Simulation summary

Formula; Case; Method; Remark; H_rel (298 K, separated reactants as zero) [kJ mol⁻¹]
intermediate complex in the ligand exchange CuCl + Al(C2H5)3 → Cu(C2H5) + Al(C2H5)2Cl in the gas phase; singlet, both breaking and forming bonds present; ωB97M-V//ωB97X-D3(BJ); not checked against measurements; -155.9
product adduct in the gas-phase ligand-exchange reaction of TiBr4 with Zn(C2H5)2 to give Ti(C2H5)Br3 and Zn(C2H5)Br; singlet state; r²SCAN-D4//ωB97X-D3(BJ); not checked against measurements; -56.7
product adduct in the gas-phase ligand-exchange reaction of AlH(CH3)2 with SiH2Cl2 to give AlH2(CH3) and SiHCl2CH3; singlet state; PBE0-D3(BJ)//ωB97X-D3(BJ); not checked against measurements; -52.1
product complex of the gas-phase reaction MoCl5 + Si(OCH3)(OSiH3)3 → Mo(OSi(OSiH3)3)Cl4 + CH3Cl; "doublet; second reactant: a molecular model of a methoxy group; surface modeled: silica"; PBE0-D3(BJ)//ωB97X-D3(BJ); not checked against measurements; -91.4
product complex of the gas-phase ligand exchange Ta((CH3)3CN)(N(CH3)2)3 + AlH3 → TaH((CH3)3CN)(N(CH3)2)2 + AlH2(N(CH3)2); singlet state; PW6B95-D3(BJ)//ωB97X-D3(BJ); not checked against measurements; -177.9
prereaction complex for gas-phase formation of Ir(HCOO)(CO)3 and HCl from IrCl(CO)3 and HCOOH by protonolysis; singlet state; PBE0-D3(BJ)//ωB97X-D3(BJ); not checked against measurements; -32.3
the product complex of the gas-phase ligand exchange SiH3N(CH3)2 + Al(CH3)3 → SiH2(CH3)(N(CH3)2) + AlH(CH3)2; singlet; PBE0-D3(BJ)//ωB97X-D3(BJ); not checked against measurements; -107.8
the reactant complex of the gas-phase reaction Al(CH3CH(CH3)O)(CH3)2 + HOSiH2OSiH2OH → Al(OSiH2OSiH2OH)(CH3CH(CH3)O)(CH3) + CH4; "singlet; second reactant: a molecular model of a pair of neighbouring silanols; surface modeled: silica"; PBE0-D3(BJ)//ωB97X-D3(BJ); not checked against measurements; -123.6